First-principles data

crystal & symmetry & system & theory & remark & result \\
\hline
ScLuY$_{2}$O$_{6}$ & P$\bar{6}$m2 & Cl$_{O}$ (next to 3 Lu), 1 in 18 & r²SCAN & doubtful & net spin moment of the cell 0.497 μB; largest spin moment on one atom 0.028 μB \\
B-Nb$_{2}$O$_{5}$ & - & Re$_{Nb}$, 1 in 8 & r²SCAN & - & net spin moment of the cell 2 μB \\